DFT results

| crystal | case | functional | remark | result |
|---|---|---|---|---|
| pair of neutral Ne and Sn atoms in vacuum | lowest state found, repulsive part of V(R), classical collision of moving Sn with stationary Ne, lab-frame projectile energy | scalar-relativistic r2SCAN | not checked against measurements | nuclear stopping cross section (at 688 eV) 590 eV Å²; nuclear stopping cross section (at 2065 eV) 1060 eV Å²; nuclear stopping cross section (at 6883 eV) 1720 eV Å²; nuclear stopping cross section (at 20648 eV) 2420 eV Å² |
| amorphous Si3N4 with 4.3×10¹⁴ cm⁻² NH2 and 4.3×10¹⁴ cm⁻² NH | B2H6 adsorbed, 1.16 nm² periodic slab model | r2SCAN+rVV10 | not checked against measurements; one patch of a glass that a learned potential made; the slab has a lower form | molecular adsorption energy (negative if bound) -0.39 eV |
| cubic diamond (C) | interstitial manganese (Mn_i) diffusion, path: the lowest for long-range travel, charge +1 | DFT (r2SCAN) | - | migration barrier 2.12 eV |
| polar Pca2₁ Hf0.5Zr0.5O2 containing La on 6.25% of cation sites together with compensating O-site vacancies on 1.56% of O sites | (001) epitaxial film, biaxial strain of +1%, alloy modelled by one Hf15Zr15La2O63 SQS, spatially uniform switching where the spacer layers turn polar and the polar layers turn into spacers | r2SCAN+rVV10 | - | mean travel of the anions relative to the cations 0.454 Å; effective charge of an anion over its travel -1.92 e |